First-principles data

* Mg₂Ca₆Ba (P4/mmm), neutral calcium-site vacancy (V_Ca) (site 3 of 3), vs. pure elements, 36 atoms/cell: DFT (PBEsol) E_f 1.08 eV
* AlPdPt₆ (P4/mmm), neutral platinum antisite on the aluminum site (Pt_Al), vs. pure elements, 32 atoms/cell: HSE06 hybrid DFT (remark: doubtful: it includes the strain energy of another functional's geometry) E_f 3.21 eV